DFT results

| Formula | Case | Functional | Remark | Energy to remove a neutral HfS fragment to infinity without any relaxation [eV] |
|---|---|---|---|---|
| HfO₂(1̄11) (monoclinic phase), bare surface modified by O → S exchange at 3.1 nm⁻² | recoil ejection of HfS from the surface, outward-normal kick to the whole HfS group incl. shared ligands, 4 Hf-O, 1 Hf-S and 1 S-Hf bonds to the surface, Hf 1.48 Å below the highest atom, 1.31 nm² cell, 0 K | PBEsol on r2SCAN geometries | not checked against measurements | 17.24 |